Calculated properties

When GeTa5 (space group Cmmm, orthorhombic) is calculated with DFT-r2SCAN, the net moment is 0.00 μB per atom.